DFT results

Within r²SCAN+rVV10, Al$_4$Ga$_3$As$_7$ (R3m) (R3m configuration, 14% heteroatomic pairs) is found to have a theoretical direct gap E$_g$,dir of 1.205 eV.
Within HSE06@PBE, In$_2$PbO$_4$ (Ama2) (strained +1.5% in shear between [001] and [010]) is found to have a theoretical direct gap E$_g$,dir of 3.647 eV.
α-quartz beryllium fluoride (strained +2.25% in shear between [11$\bar{2}$0] and [0001]) was studied in GW (G0W0@PBEsol), where its theoretical direct gap E$_g$,dir equals 12.99 eV.
A two-dimensional crystal of Ga$_5$AlSe$_6$ was studied in HSE06@PBE, where its theoretical direct gap E$_g$,dir equals 2.803 eV.